Relaxed structures from a DFT study of an O vacancy near the interface of HfSiO4 on Si(001)

They can include metastable forms and reference structures, such as a clean host or a free molecule. Learned potentials proposed many of the starting structures, and made any amorphous part.

A periodic cell (H4Hf19O87Si123, charge +2), relaxed in r2SCAN:
233
Lattice="10.8885 0 0 0 10.8885 0 -1.2979 0.0441 32.6726" pbc="T T T"
O 9.259 1.45 0.143
O 1.211 3.948 0.07
O 3.614 6.836 0.079
Si 0.261 5.243 0.43
Si 4.842 5.784 0.403
Si 5.631 10.257 0.415
Si 8.113 2.524 0.61
Si 7.447 8.671 0.599
Si 10.364 0.366 0.675
Si 2.293 2.895 0.731
Si 2.557 7.943 0.697
Si 6.489 1.256 1.74
Si 9.339 4.203 1.713
Si 6.465 6.892 1.768
Si 3.85 9.547 1.835
Si 3.858 4.168 1.883
Si 9.196 9.591 1.868
Si 1.053 1.432 2.038
Si 1.113 6.746 2.041
Si 5.206 2.704 3.136
Si 7.902 5.514 3.075
Si 2.483 0.016 3.222
Si 10.571 8.195 3.21
Si 7.862 0.05 3.266
Si 10.589 2.872 3.279
Si 5.139 8.172 3.262
Si 2.518 5.448 3.368
Si 6.575 4.111 4.479
Si 3.82 1.409 4.564
Si 9.231 1.45 4.584
Si 9.203 6.842 4.553
Si 1.09 9.548 4.556
Si 6.509 9.556 4.604
Si 1.091 4.127 4.671
Si 3.833 6.851 4.676
Si 10.623 0.058 5.915
Si 5.231 5.453 5.939
Si 5.16 0.05 5.965
Si 2.458 2.736 5.982
Si 7.887 2.798 5.955
Si 10.587 5.516 5.965
Si 2.436 8.222 5.984
Si 7.876 8.196 5.965
Si 1.082 1.385 7.328
Si 6.53 1.424 7.3
Si 3.833 4.125 7.293
Si 9.246 4.142 7.331
Si 6.538 6.828 7.337
Si 1.065 6.867 7.318
Si 3.797 9.587 7.336
Si 9.259 9.582 7.275
Si 2.439 0.045 8.73
Si 7.898 0.046 8.659
Si -0.275 2.765 8.7
Si 5.181 2.781 8.686
Si 2.459 5.498 8.656
Si 7.897 5.488 8.734
Si -0.282 8.237 8.682
Si 5.163 8.206 8.705
Si 3.832 1.428 10.035
Si 9.23 1.398 10.043
Si 1.116 4.142 10.021
Si 9.257 6.887 10.047
Si 6.547 9.582 10.036
Si 6.514 4.13 10.079
Si 3.783 6.852 10.055
Si 1.073 9.559 10.07
Si -0.303 0.034 11.429
Si 5.189 0.069 11.412
Si 7.855 2.729 11.444
Si 2.501 2.811 11.413
Si -0.241 5.523 11.382
Si 7.893 8.226 11.446
Si 5.149 5.51 11.454
Si 2.437 8.208 11.466
Si 1.139 1.4 12.669
Si 9.252 4.157 12.656
Si 1.076 6.839 12.831
Si 6.493 6.899 12.798
Si 3.845 9.599 12.753
Si 9.226 9.585 12.832
Si 6.488 1.388 12.867
Si 3.833 4.146 12.853
Si -0.228 2.794 13.953
Si 2.485 0.086 14.101
Si 7.87 5.442 14.064
Si 2.47 5.515 14.232
Si -0.307 8.201 14.199
Si 5.177 8.317 14.222
Si 5.154 2.77 14.29
Si 7.832 10.894 14.259
Si 9.318 1.474 15.289
Si 1.058 4.069 15.42
Si 9.088 6.862 15.449
Si 1.161 9.589 15.432
Si 3.723 1.417 15.625
Si 6.611 4.121 15.574
Si 3.856 6.906 15.572
Si 6.505 9.594 15.798
Si -0.147 0.215 16.622
Si -0.505 5.318 16.624
Si 5.62 5.901 16.738
Si 8.347 2.977 16.816
Si 1.994 2.482 16.928
Si 7.316 7.582 16.92
Si 2.738 8.549 16.879
Si 4.917 10.9 17.139
O 9.365 4.199 17.257
O 0.877 1.307 17.354
O 3.845 9.637 17.587
H 9.947 10.36 17.626
O 0.327 6.197 17.677
O 8.129 2.026 18.081
H 5.25 5.529 18.123
O 2.05 8.189 18.303
O 2.356 3.006 18.397
O 7.617 7.538 18.512
Si 4.752 0.915 19.436
Hf 0.571 7.146 19.363
O 3.099 0.592 19.556
O -0.337 0.417 19.824
O 9.89 8.542 19.763
Hf 8.815 1.687 19.96
Hf 1.509 2.068 20.018
O 5.063 2.384 20.045
O 9.804 5.858 19.997
Hf 3.178 9.375 19.952
O -0.123 3.233 20.148
O 4.141 7.685 20.069
O 7.462 0.359 20.242
O 4.331 4.997 20.199
O 1.943 6.209 20.335
O 8.311 3.612 20.411
Hf 8.229 7.267 20.389
O 1.237 9.16 20.37
O 5.169 10.488 20.388
Si -0.257 9.814 20.514
Si 9.699 4.36 20.714
Si 3.525 6.315 20.726
Si 4.277 3.551 20.927
O 2.735 3.113 21.087
O 7.586 8.978 21.262
Si 6.584 10.338 21.408
O 7.024 6.207 21.639
O 1.374 0.914 21.877
O 9.299 1.625 22.069
O 3.152 9.731 22.054
O -0.66 9.884 22.071
O 9.927 4.703 22.288
O 3.653 6.513 22.304
O 9.282 7.337 22.334
O 4.961 3.793 22.411
O 6.877 0.566 22.602
O 5.705 9.224 22.57
Si 2.65 0.266 22.72
O 3.829 1.308 22.902
Si 7.995 1.644 23.101
Si 9.645 6.011 23.217
Hf 7.329 7.996 23.197
Hf -0.204 0.365 23.323
Hf 6.545 5.01 23.312
Hf 4.123 8.147 23.329
O 7.355 3.1 23.356
O 5.733 6.955 23.903
O 8.23 5.89 24.042
O 2.072 7.967 23.995
O 1.828 10.879 24.101
Hf 4.563 2.66 24.156
O 0.035 6.159 24.166
O 8.882 0.963 24.323
O 7.804 9.143 24.651
Si 1.339 6.791 24.861
O -0.255 9.992 24.948
O 5.686 1.312 24.987
O 5.6 4.371 25.122
O 2.445 5.641 25.18
O 3.959 9.185 25.153
O 3.008 3.09 25.296
Hf 1.732 9.406 25.724
Hf 8.843 10.303 25.798
Si 2.524 4.365 26.176
O 0.966 7.647 26.186
Si 5.903 1.098 26.553
Si 4.524 9.266 26.675
O 7.432 0.664 26.903
O -1.069 1.159 26.925
O 1.063 4.262 26.899
O 5.034 10.741 27.044
O 5.657 8.177 27.061
Hf 5.704 4.423 27.175
O 1.178 10.593 27.219
O 5.634 2.496 27.283
O 3.582 4.59 27.419
O 8.962 9.148 27.395
O 3.157 9.093 27.514
O 7.616 4.727 27.707
Si 0.194 0.765 27.8
O 1.126 2.004 28.364
O 5.172 6.139 28.614
Si 5.789 7.646 28.614
Hf 8.39 1.1 28.661
Hf 0.593 4.089 28.745
O 9.56 3.214 28.851
Si 8.454 8.886 28.898
O 3.534 0.833 29.039
Si 8.64 4.609 28.954
O -0.925 5.618 29.033
O 7.369 7.672 29.007
O -0.607 0.312 29.173
Si 2.305 1.689 29.547
O 5.247 3.805 29.531
O 7.828 10.268 29.452
O 1.616 5.713 29.611
O 4.888 8.554 29.585
Hf 3.334 9.768 29.635
Hf 3.674 5.037 29.664
O 7.174 2.074 29.789
O -1.099 8.513 29.813
O 2.4 3.302 29.864
O 1.597 8.765 29.903
O 7.723 4.562 30.303
Si 6.55 3.41 30.409
Hf 0.174 7.017 30.351
O 1.571 0.664 30.584
Hf 0.185 10.101 30.713
O 3.976 5.391 31.565
O 3.839 10.263 31.55
O -0.942 6.108 31.704
H 6.587 8.307 31.909
O 6.122 3.217 31.954
O 0.408 8.43 32.043
O -1.027 10.798 32.049
H 1.695 2.225 32.317

A periodic cell (H4Hf19O87Si123, charge +2), relaxed in r2SCAN:
233
Lattice="10.8885 0 0 0 10.8885 0 -1.2979 0.0441 32.6726" pbc="T T T"
O 1.187 3.958 0.03
O 9.219 1.422 0.096
O 3.574 6.812 0.067
Si 0.221 5.228 0.46
Si 4.804 5.777 0.479
Si 5.621 10.255 0.455
Si 8.07 2.481 0.602
Si 7.41 8.641 0.612
Si 10.33 0.353 0.667
Si 2.248 2.893 0.725
Si 2.541 7.929 0.728
Si 9.293 4.17 1.704
Si 6.468 1.231 1.77
Si 6.436 6.877 1.806
Si 3.831 9.531 1.849
Si 3.817 4.136 1.902
Si 9.177 9.562 1.856
Si 1.017 1.417 2.027
Si 1.088 6.724 2.055
Si 5.17 2.674 3.145
Si 7.869 5.474 3.079
Si 10.537 8.166 3.207
Si 2.443 10.883 3.213
Si 7.847 0.01 3.268
Si 10.548 2.839 3.271
Si 5.104 8.149 3.283
Si 2.483 5.418 3.379
Si 6.546 4.069 4.488
Si 9.178 6.8 4.55
Si 3.79 1.368 4.566
Si 9.21 1.407 4.59
Si 1.064 9.511 4.552
Si 6.491 9.521 4.614
Si 1.056 4.086 4.669
Si 3.805 6.811 4.688
Si 10.598 0.011 5.902
Si 7.86 2.746 5.941
Si 5.2 5.406 5.928
Si 10.558 5.471 5.948
Si 7.848 8.144 5.949
Si 2.423 2.69 5.963
Si 2.402 8.177 5.971
Si 5.131 10.895 5.95
Si 1.063 1.329 7.318
Si 6.508 1.368 7.295
Si 3.805 4.068 7.282
Si 9.227 4.086 7.317
Si 1.038 6.811 7.309
Si 6.517 6.77 7.328
Si 3.777 9.532 7.323
Si 9.24 9.522 7.261
Si 2.427 5.433 8.623
Si 7.875 10.866 8.623
Si -0.296 2.707 8.664
Si 5.15 2.719 8.655
Si 7.876 5.425 8.699
Si 5.137 8.143 8.666
Si -0.311 8.173 8.654
Si 2.42 10.873 8.694
Si 9.219 1.325 10.005
Si 3.809 1.359 10.015
Si 1.095 4.072 10.003
Si 6.501 4.055 10.046
Si 3.763 6.778 10.02
Si 9.238 6.808 10.029
Si 1.059 9.491 10.035
Si 6.53 9.504 10.007
Si -0.27 5.439 11.346
Si 7.844 2.65 11.383
Si 2.48 2.735 11.37
Si 5.124 5.429 11.387
Si 2.407 8.121 11.403
Si 7.866 8.144 11.402
Si -0.31 10.85 11.363
Si 5.176 10.877 11.354
Si 1.096 1.345 12.639
Si 9.236 4.052 12.632
Si 3.821 9.514 12.69
Si 6.486 1.301 12.806
Si 3.823 4.071 12.805
Si 1.058 6.755 12.788
Si 6.493 6.765 12.754
Si 9.23 9.505 12.762
Si -0.262 2.705 13.933
Si 7.848 5.314 14.023
Si 2.445 10.871 14.001
Si -0.338 8.112 14.123
Si 5.112 8.166 14.122
Si 5.183 2.704 14.202
Si 2.443 5.415 14.165
Si 7.866 10.828 14.162
Si 9.301 1.39 15.317
Si 1.048 3.983 15.398
Si 9.119 6.71 15.387
Si 1.117 9.508 15.361
Si 3.698 1.395 15.508
Si 3.804 6.785 15.544
Si 6.612 3.995 15.585
Si 6.637 9.356 15.613
Si 4.823 10.497 16.412
Si -0.117 0.145 16.599
Si -0.485 5.225 16.616
Si 5.574 5.78 16.689
Si 7.342 7.361 16.813
Si 2.652 8.445 16.781
Si 2.004 2.424 16.881
Si 8.352 2.883 16.856
O 0.909 1.246 17.321
O 9.374 4.117 17.294
O 3.837 9.57 17.375
H 10.026 10.288 17.642
O 0.331 6.152 17.678
H 5.229 5.461 18.097
O 8.173 1.954 18.18
O 2.367 3.033 18.332
O 1.994 8.286 18.281
O 7.706 7.269 18.405
Hf 0.591 7.121 19.343
O 2.814 0.545 19.668
O 9.853 8.461 19.799
Hf 3.021 9.523 19.812
O -0.322 0.352 19.871
Hf 8.927 1.656 19.994
Hf 1.686 2.145 19.994
O 9.934 5.729 20.014
O 4.217 7.925 20.134
O -0.142 3.088 20.184
O 2.06 6.319 20.301
Hf 8.259 6.982 20.264
O 4.457 5.212 20.41
O 8.349 3.57 20.48
O 1.195 9.079 20.473
Si -0.306 9.752 20.545
O 7.851 0.079 20.581
O 5.151 2.62 20.616
O 5.331 10.837 20.641
Si 9.766 4.267 20.778
Si 3.599 6.556 20.769
O 7.306 8.572 20.98
O 2.711 3.347 21.165
Si 4.236 3.84 21.216
Si 6.678 10.045 21.21
Si 5.289 1.325 21.553
O 7.125 5.971 21.635
O 1.402 1.046 21.992
O 3.239 9.83 22.049
O -0.695 9.93 22.121
O 9.34 1.794 22.17
O 9.329 7.321 22.207
O 9.99 4.688 22.344
O 6.659 1.357 22.417
O 3.658 6.738 22.363
Si 2.703 0.343 22.708
O 4.042 1.333 22.667
O 6.059 9.55 22.696
O 4.828 4.008 22.779
Si 8.018 1.954 23.155
Si 9.723 6.061 23.18
Hf 7.536 8.053 23.173
Hf -0.212 0.493 23.28
Hf 4.207 8.367 23.306
Hf 6.588 5.185 23.388
O 7.519 3.396 23.63
O 5.856 7.147 23.81
O 8.328 6.081 24.064
O 0.146 6.32 24.051
O 2.213 8.124 24.055
O 2.06 0.147 24.171
O 8.721 0.993 24.281
Hf 4.656 2.949 24.589
O 8.066 9.137 24.63
O 5.58 1.234 24.932
Si 1.379 6.966 24.855
O -0.17 10.262 24.964
O 4.146 9.294 25.138
O 5.592 4.597 25.297
O 2.422 5.797 25.284
O 2.916 3.245 25.402
Hf 1.827 9.563 25.756
Hf 8.902 10.437 25.81
O 0.902 7.852 26.119
Si 2.446 4.535 26.29
Si 5.881 1.116 26.515
Si 4.6 9.281 26.693
O 7.445 0.874 26.873
O -1.034 1.242 26.945
O 5.371 2.582 26.989
O 0.986 4.407 26.992
O 5.663 8.125 27.079
O 5.176 10.717 27.136
O 1.225 10.691 27.269
Hf 5.658 4.518 27.379
O 3.179 9.161 27.443
O 8.931 9.3 27.42
O 3.519 4.737 27.515
Si 0.218 0.845 27.841
O 7.589 4.706 27.798
O 1.137 2.096 28.396
Hf 8.404 1.15 28.676
Si 5.805 7.701 28.667
Hf 0.561 4.142 28.843
O 5.187 6.195 28.75
O 9.54 3.217 28.949
Si 8.461 8.967 28.929
O 3.567 0.934 29.029
O 7.39 7.739 29.026
Si 8.615 4.606 29.055
O -0.97 5.627 29.106
O -0.589 0.369 29.193
O 5.202 3.829 29.482
O 7.823 10.338 29.492
Si 2.33 1.76 29.566
O 4.899 8.661 29.565
O 7.075 2.121 29.66
O 1.584 5.764 29.696
Hf 3.347 9.875 29.69
Hf 3.612 5.11 29.772
O -1.082 8.569 29.808
O 2.396 3.363 29.928
O 1.638 8.835 29.922
Si 6.479 3.401 30.414
O 7.665 4.547 30.377
Hf 0.132 7.06 30.447
O 1.615 0.694 30.566
Hf 0.212 10.142 30.734
O 3.985 5.379 31.637
O 3.851 10.316 31.566
O -1.004 6.132 31.738
O 6.034 3.126 31.926
H 6.521 8.272 31.913
O -1.036 10.816 32.03
O 0.401 8.447 32.054
H 1.651 2.232 32.305

A periodic cell (H4Hf19O87Si123), relaxed in r2SCAN:
233
Lattice="10.8885 0 0 0 10.8885 0 -1.2979 0.0441 32.6726" pbc="T T T"
O 1.186 3.91 0.03
O 9.224 1.391 0.112
O 3.572 6.779 0.055
Si 0.242 5.201 0.434
Si 5.627 10.221 0.448
Si 4.809 5.746 0.451
Si 8.092 2.467 0.619
Si 7.415 8.608 0.607
Si 10.332 0.317 0.674
Si 2.253 2.852 0.721
Si 2.545 7.897 0.724
Si 9.316 4.149 1.71
Si 6.471 1.206 1.756
Si 6.436 6.84 1.789
Si 3.836 9.498 1.843
Si 3.821 4.106 1.884
Si 9.175 9.528 1.855
Si 1.021 1.382 2.026
Si 1.09 6.691 2.045
Si 5.166 2.64 3.132
Si 7.868 5.442 3.069
Si 10.533 8.127 3.199
Si 2.442 10.844 3.206
Si 10.557 2.807 3.271
Si 5.106 8.11 3.27
Si 7.84 10.866 3.259
Si 2.483 5.38 3.365
Si 6.54 4.037 4.473
Si 9.169 6.769 4.543
Si 1.056 9.476 4.54
Si 3.782 1.335 4.555
Si 9.205 1.376 4.577
Si 6.482 9.485 4.602
Si 1.058 4.054 4.667
Si 3.801 6.775 4.673
Si 7.849 2.712 5.925
Si 5.191 5.371 5.917
Si 10.548 5.436 5.936
Si 7.837 8.111 5.942
Si 5.116 10.853 5.934
Si 10.587 10.864 5.89
Si 2.416 2.654 5.959
Si 2.394 8.14 5.951
Si 1.047 1.292 7.308
Si 6.489 1.33 7.266
Si 3.797 4.033 7.274
Si 9.212 4.053 7.302
Si 6.502 6.737 7.319
Si 1.028 6.781 7.288
Si 3.755 9.493 7.309
Si 9.224 9.493 7.254
Si -0.319 2.67 8.649
Si 5.139 2.67 8.634
Si 2.41 5.404 8.604
Si -0.32 8.139 8.636
Si 7.847 10.841 8.606
Si 7.859 5.387 8.687
Si 5.112 8.106 8.654
Si 2.396 10.83 8.684
Si 3.79 1.317 9.995
Si 9.18 1.302 9.992
Si 1.076 4.039 9.975
Si 6.483 4.004 10.024
Si 3.737 6.74 10.014
Si 9.228 6.777 10.005
Si 1.026 9.458 10.034
Si 6.495 9.481 9.984
Si 2.454 2.696 11.334
Si -0.289 5.396 11.326
Si -0.365 10.826 11.348
Si 7.818 2.622 11.393
Si 5.101 5.359 11.354
Si 2.382 8.091 11.399
Si 7.843 8.117 11.35
Si 5.144 10.845 11.353
Si 1.053 1.323 12.595
Si 9.22 4.031 12.643
Si 6.474 6.723 12.668
Si 3.786 9.484 12.691
Si 9.153 9.49 12.743
Si 6.453 1.273 12.816
Si 3.806 3.995 12.783
Si 1.032 6.703 12.77
Si -0.275 2.678 13.939
Si 7.822 5.329 14
Si 5.147 8.098 14.028
Si 2.388 10.885 13.964
Si 2.438 5.342 14.128
Si -0.409 8.075 14.053
Si 5.131 2.641 14.237
Si 7.782 10.779 14.198
Si 1.045 9.448 15.246
Si 9.254 1.368 15.306
Si 1.043 3.963 15.419
Si 3.826 6.731 15.426
Si 9.051 6.752 15.391
Si 3.672 1.258 15.523
Si 6.586 4.016 15.549
Si 6.424 9.35 15.599
Si -0.155 0.07 16.536
Si 2.777 8.523 16.5
Si -0.471 5.31 16.568
Si 4.467 10.207 16.594
Si 5.591 5.816 16.679
Si 8.365 2.967 16.793
Si 2 2.327 16.858
Si 7.298 7.493 16.861
O 0.931 1.111 17.229
O 9.397 4.192 17.24
O 0.319 6.293 17.619
H 10.018 10.244 17.63
O 8.175 2.11 18.147
H 5.179 5.443 18.054
O 2.317 8.411 18.124
O 4.426 10.303 18.228
O 2.264 2.873 18.374
O 7.665 7.584 18.475
Hf 0.72 7.449 19.125
Hf 3.38 9.65 19.735
O 9.989 8.73 19.769
O -0.224 0.678 19.88
Hf 8.874 1.892 19.982
O 9.855 6.049 19.995
Hf 1.495 2.288 20.101
O 1.368 9.456 20.134
O 3.108 0.874 20.169
O -0.143 3.43 20.162
O 1.989 6.504 20.213
O 4.252 7.962 20.193
O 4.374 5.304 20.289
Hf 8.337 7.433 20.323
O 7.681 0.459 20.396
O 5.087 2.689 20.543
O 8.318 3.797 20.49
Si -0.12 10.025 20.468
Si 9.708 4.575 20.722
Si 3.521 6.625 20.741
O 5.301 10.808 20.734
Si 4.468 1.273 20.963
Si 4.199 3.953 21.127
O 2.665 3.478 21.159
O 7.658 9.079 21.311
Si 6.763 10.477 21.511
O 7.139 6.319 21.647
O 1.395 1.196 22.099
O -0.465 10.066 22.05
O 9.368 1.828 22.184
O 3.159 9.861 22.164
O 9.972 4.876 22.304
O 3.526 6.724 22.335
O 9.347 7.508 22.384
O 3.993 1.413 22.605
O 4.823 4.161 22.641
O 6.985 0.668 22.738
O 5.811 9.332 22.683
Si 2.664 0.384 22.787
Si 8.058 1.798 23.192
Si 9.709 6.175 23.24
Hf 7.399 8.1 23.214
Hf 6.618 5.209 23.274
Hf 4.145 8.319 23.32
Hf -0.157 0.547 23.36
O 7.239 3.176 23.437
O 5.767 7.011 23.866
O 8.294 6.025 24.077
O 2.102 8.12 24.091
O 0.085 6.282 24.213
O 2.021 0.223 24.256
Hf 4.73 2.905 24.31
O 8.942 1.128 24.421
O 7.91 9.234 24.677
Si 1.365 6.931 24.93
O 5.553 1.283 25.015
O -0.153 10.152 24.966
O 5.668 4.445 25.245
O 4.051 9.259 25.187
O 3.065 3.233 25.293
O 2.463 5.775 25.269
Hf 1.816 9.517 25.783
Hf 8.93 10.402 25.819
Si 2.546 4.472 26.221
O 0.971 7.783 26.249
Si 5.908 1.107 26.572
Si 4.591 9.27 26.713
O 7.475 0.776 26.878
O 1.088 4.301 26.934
O -1.016 1.216 26.988
O 5.676 8.127 27.077
O 5.166 10.704 27.145
O 5.587 2.514 27.267
Hf 5.729 4.448 27.308
O 1.209 10.618 27.328
O 8.999 9.236 27.415
O 3.598 4.659 27.47
O 3.202 9.14 27.521
O 7.651 4.719 27.778
Si 0.225 0.801 27.881
O 1.164 2.045 28.413
Hf 8.413 1.121 28.68
O 5.215 6.162 28.709
Si 5.828 7.667 28.652
Hf 0.622 4.114 28.786
O 9.596 3.221 28.922
Si 8.493 8.924 28.911
Si 8.673 4.609 29.028
O 7.416 7.7 29.008
O 3.584 0.88 29.057
O -0.903 5.626 29.066
O -0.593 0.353 29.238
O 5.27 3.825 29.529
O 7.837 10.293 29.463
Si 2.352 1.717 29.584
O 1.638 5.732 29.646
O 4.93 8.606 29.587
Hf 3.68 5.069 29.73
Hf 3.362 9.81 29.673
O 7.17 2.098 29.765
O -1.063 8.536 29.819
O 2.435 3.327 29.913
O 1.643 8.776 29.937
Si 6.553 3.411 30.439
O 7.738 4.557 30.364
Hf 0.191 7.03 30.409
O 1.623 0.657 30.585
Hf 0.221 10.104 30.75
O 3.992 5.368 31.61
O 3.859 10.266 31.564
O -0.943 6.093 31.71
H 6.53 8.244 31.908
O 6.093 3.169 31.957
O -1.035 10.776 32.041
O 0.404 8.419 32.06
H 1.656 2.189 32.304

A periodic cell (H4Hf19O87Si123), relaxed in r2SCAN:
233
Lattice="10.8885 0 0 0 10.8885 0 -1.2979 0.0441 32.6726" pbc="T T T"
O 9.269 1.457 0.141
O 1.234 3.952 0.067
O 3.617 6.837 0.058
Si 0.275 5.237 0.45
Si 4.847 5.787 0.411
Si 5.643 10.267 0.437
Si 8.125 2.528 0.627
Si 7.458 8.68 0.613
Si 10.367 0.372 0.692
Si 2.313 2.9 0.741
Si 2.569 7.94 0.712
Si 9.354 4.205 1.727
Si 6.504 1.262 1.758
Si 6.477 6.895 1.771
Si 3.863 9.548 1.843
Si 3.874 4.175 1.895
Si 9.21 9.595 1.883
Si 1.07 1.435 2.038
Si 1.129 6.745 2.053
Si 5.222 2.715 3.144
Si 7.917 5.521 3.077
Si 2.498 0.022 3.222
Si 10.589 8.201 3.215
Si 7.881 0.056 3.277
Si 10.612 2.874 3.283
Si 5.155 8.175 3.267
Si 2.536 5.455 3.378
Si 6.595 4.12 4.49
Si 3.837 1.413 4.567
Si 9.256 1.456 4.597
Si 9.221 6.848 4.558
Si 1.112 9.555 4.564
Si 6.526 9.561 4.615
Si 1.112 4.131 4.681
Si 3.854 6.857 4.689
Si 10.65 0.068 5.913
Si 7.913 2.807 5.948
Si 5.253 5.463 5.937
Si 5.177 0.059 5.955
Si 2.481 2.74 5.975
Si 10.609 5.524 5.955
Si 2.459 8.232 5.98
Si 7.897 8.203 5.959
Si 1.112 1.394 7.335
Si 6.552 1.432 7.295
Si 3.861 4.124 7.291
Si 9.272 4.153 7.332
Si 6.566 6.836 7.344
Si 1.088 6.874 7.313
Si 3.821 9.596 7.341
Si 9.287 9.588 7.274
Si 7.92 0.056 8.629
Si 2.48 5.497 8.622
Si 2.47 0.057 8.72
Si -0.248 2.782 8.681
Si 5.218 2.793 8.671
Si 7.931 5.501 8.722
Si -0.253 8.244 8.664
Si 5.191 8.217 8.687
Si 3.87 1.444 10.03
Si 9.251 1.41 10.016
Si 1.139 4.165 10.017
Si 3.809 6.84 10.023
Si 9.293 6.897 10.049
Si 6.586 9.591 10.026
Si 6.555 4.141 10.079
Si 1.097 9.57 10.062
Si -0.297 0.048 11.38
Si 5.241 0.084 11.379
Si 7.91 2.748 11.421
Si 2.532 2.832 11.368
Si -0.21 5.544 11.381
Si 5.182 5.529 11.417
Si 2.462 8.186 11.404
Si 7.931 8.24 11.425
Si 1.138 1.43 12.603
Si 9.306 4.162 12.68
Si 3.893 9.559 12.668
Si 6.556 1.401 12.847
Si 3.858 4.172 12.818
Si 1.105 6.874 12.838
Si 6.543 6.898 12.782
Si 9.258 9.603 12.829
Si 2.466 0.019 13.896
Si -0.149 2.811 13.95
Si 7.894 5.451 14.046
Si 5.198 2.79 14.206
Si 2.519 5.551 14.201
Si -0.283 8.243 14.207
Si 5.234 8.342 14.169
Si 7.897 0.036 14.261
Si 3.723 1.311 15.345
Si 9.391 1.515 15.318
Si 1.122 4.124 15.446
Si 1.207 9.671 15.418
Si 9.113 6.875 15.453
Si 3.906 6.958 15.532
Si 6.614 4.13 15.566
Si 6.531 9.632 15.792
Si -0.506 5.313 16.61
Si -0.001 0.355 16.666
Si 2.208 2.453 16.716
Si 5.645 5.94 16.713
Si 8.341 2.992 16.782
Si 2.761 8.578 16.819
Si 7.335 7.619 16.908
Si 4.848 0.055 17
O 9.345 4.213 17.25
O 1.018 1.485 17.453
O 3.829 9.688 17.594
O 0.304 6.113 17.736
H 10.143 10.491 17.698
O 3.155 2.767 18.047
O 8.123 2.057 18.073
H 5.263 5.579 18.101
O 2.017 8.106 18.161
O 7.641 7.577 18.513
Si 4.173 1.632 18.787
Hf 0.613 7.215 19.295
O 2.958 0.72 19.505
O 9.923 8.561 19.8
O -0.346 0.457 19.892
Hf 8.755 1.708 19.94
O 4.962 2.506 19.918
O 9.758 5.878 19.992
O 4.024 7.683 20.042
Hf 3.415 9.524 19.974
Hf 1.34 1.912 20.15
O -0.16 3.242 20.09
O 7.494 0.323 20.212
O 4.228 5.054 20.192
O 1.327 9.287 20.254
O 1.829 6.209 20.394
Hf 8.242 7.291 20.376
O 5.185 10.277 20.378
O 8.282 3.621 20.46
Si -0.18 9.816 20.519
Si 9.68 4.386 20.688
Si 3.412 6.352 20.733
O 2.64 3.124 20.942
Si 4.189 3.599 20.888
O 7.564 8.969 21.297
Si 6.544 10.326 21.301
O 7.007 6.215 21.638
O 1.326 0.958 21.953
O 9.244 1.605 22.108
O 3.127 9.767 22.114
O -0.575 9.86 22.084
O 9.961 4.698 22.265
O 3.581 6.532 22.311
O 4.884 3.806 22.37
O 9.253 7.327 22.37
O 6.803 0.507 22.554
O 5.66 9.14 22.647
Si 2.627 0.277 22.789
O 3.766 1.361 22.928
Si 7.901 1.574 23.094
Si 9.628 5.983 23.211
Hf 7.271 7.975 23.19
Hf 6.506 5.015 23.263
Hf -0.272 0.342 23.369
O 7.175 2.994 23.378
Hf 4.088 8.122 23.362
O 5.694 6.877 23.911
O 8.215 5.777 24.019
O 2.005 7.972 24.027
Hf 4.652 2.644 24.142
O 1.774 10.896 24.15
O -0.007 6.13 24.201
O 8.777 0.887 24.332
O 7.774 9.048 24.706
Si 1.297 6.775 24.883
O 5.656 1.212 25.007
O -0.304 9.963 24.977
O 5.613 4.364 25.137
O 2.428 5.642 25.183
O 3.911 9.164 25.195
O 3.075 3.102 25.273
Hf 1.7 9.376 25.75
Hf 8.786 10.246 25.819
Si 2.549 4.352 26.16
O 0.931 7.617 26.222
Si 5.874 1.054 26.577
Si 4.486 9.242 26.713
O 7.399 0.61 26.938
O 9.79 1.137 26.937
O 1.088 4.22 26.888
O 5.634 8.16 27.084
O 4.997 10.713 27.098
Hf 5.706 4.402 27.17
O 1.157 10.583 27.23
O 5.63 2.472 27.276
O 3.592 4.589 27.414
O 8.952 9.12 27.431
O 3.123 9.06 27.552
O 7.618 4.713 27.706
Si 0.168 0.749 27.811
O 1.103 1.986 28.376
O 5.173 6.12 28.632
Si 5.777 7.629 28.636
Hf 8.375 1.071 28.678
Hf 0.594 4.081 28.734
O 9.56 3.202 28.85
Si 8.446 8.862 28.933
Si 8.642 4.596 28.954
O -0.924 5.605 29.03
O 7.356 7.652 29.03
O 3.515 0.824 29.051
O -0.623 0.29 29.185
O 5.242 3.782 29.539
O 7.817 10.245 29.484
Si 2.284 1.675 29.556
O 1.616 5.7 29.606
O 4.878 8.537 29.607
Hf 3.675 5.021 29.674
Hf 3.329 9.762 29.673
O 7.17 2.063 29.798
O -1.105 8.492 29.841
O 2.388 3.29 29.859
O 1.597 8.754 29.926
O 7.721 4.551 30.3
Si 6.548 3.401 30.421
Hf 0.185 7.005 30.377
O 1.557 0.653 30.597
Hf 0.174 10.087 30.738
O 3.973 5.384 31.565
O 3.85 10.271 31.563
O -0.936 6.095 31.71
H 6.593 8.328 31.917
O 6.13 3.217 31.965
O 0.403 8.425 32.059
O -1.04 10.798 32.051
H 1.721 2.24 32.323
